Computed values

crystal; space group; method; largest longitudinal component of the piezoelectric stress tensor in any direction [C m⁻²]; effective d_33 along the optimum direction [pC/N]; largest shear piezoelectric modulus d [pC/N]; absolute value of the hydrostatic piezoelectric charge coefficient [pC/N]; longitudinal g_max [mV m/N]; maximum piezoelectric coupling k² for the thickness mode [%]
27R-SiC; R3m, No. 160; r²SCAN; 0.09; 0.2; 0.2; 0.1; 1.9; 0.0